{"formula": "ScIr2In", "sg": "P4/mmm", "case": "neutral Sc vacancy, 32-atom cell", "xc": "r²SCAN", "average outward displacement of the defect's nearest neighbors [angstrom]": -0.031, "max. displacement of host atoms [angstrom]": 0.102}
{"formula": "TaZn3", "sg": "P63/mmc", "case": "(0001) surface, 6.7 Å film", "xc": "PBEsol", "surface energy per unit area [J m⁻²]": 2.03}
{"formula": "PdNb2Te6", "case": "sheet", "xc": "r²SCAN", "DOS within ~0.4 eV of EF [states/eV per atom]": 0.299}
{"formula": "In5NP2As2", "sg": "Cm", "case": "(010) surface, 8.2 Å film", "xc": "PBEsol", "ionization potential (IP) [eV]": 5.13}